Simulation summary

GaCoSrO₆ (space group P312) by DFT-PBEsol → cell volume per atom 12.8 Å3/atom
ScAsO₄ (space group P2₁/c) by DFT-PBEsol → directionally averaged hole effective mass (harmonic mean) 2.041 mₑ, Hill-averaged shear modulus GH 112.0 GPa, VRH Young's modulus 282.6 GPa, Voigt-Reuss-Hill Poisson ratio ν_VRH 0.261, polycrystalline longitudinal elastic wave velocity vl 8.441 km s⁻¹
W2MoSi2 (space group P4/mbm) by DFT-HSE06 → stiffness matrix element C44 178.2 GPa, Voigt-Reuss-Hill Poisson ratio ν_VRH 0.327, polycrystalline longitudinal elastic wave velocity vl 5.784 km s⁻¹, transverse sound velocity vt of the polycrystalline aggregate 2.930 km s⁻¹, Debye temperature from elastic constants 404.2 K
Al₇Hg₂Y₃ (space group R3̄m) by DFT-HSE06 → computed band gap 0.00 eV
Heusler Rh₂MnSi by DFT-r2SCAN → lattice parameter a 5.953 Å, D_calc 9.094 g/cc, average distance from each atom to its closest neighbor 2.578 Å
In₂MgSe₄ (space group I422), at 4 GPa by TM → cell volume per atom 23.3 Å3/atom
Cd₂GeO₄ (space group I4/mmm) by BEEF-vdW → ΔEf -1.16 eV/atom
ordered AlP₀.₅As₀.₅ (space group R3̄m) by PBE0 → computed band gap 1.60 eV